DFT results

Calculations on Bi₂TiAlO₆ (No. 225) (under 6 GPa pressure) with revTPSS yield a calculated VBM–CBM gap of 0.0 eV.